Computed values

formula, space group, method, bulk modulus [GPa]
Mg8Sr3Er, P-4m2, PET-OMat-S (machine-learned potential), 30
InScO3, R3c, LDA, 190
AuAsO₄, No. 82, PBEsol, 52
TiTaNb₂, No. 216, r2SCAN, 166
K4SiGeAs4, I222, MACE-MPA-0+D3(BJ) (machine-learned potential), 31
Ba₂ScTaO₆, No. 123, SevenNet-0 (machine-learned potential), 141
K₂NaAuO, No. 123, MACE-MPA-0 (machine-learned potential), 24
Ag₂ZnSiSTe₃, No. 8, PBEsol, 53
SrMnF₆, No. 166, PET-OMat-S (machine-learned potential), 54
V₂PtSi₂, No. 71, PBEsol, 205
Hg₃Zn₄Se₇, No. 119, PBEsol, 59
Al₂Co₃RhNi₂, No. 69, PET-OMat-S (machine-learned potential), 164
ScGe₂NbO₆, No. 38, PBEsol, 95
Zr₃S₃SeTe₂, No. 157, rVV10, 33
Ir₄Pd₂InGa₅, No. 139, PET-OMAD-S (machine-learned potential), 181
IrAsTe, No. 198, PET-OMAD-S (machine-learned potential), 142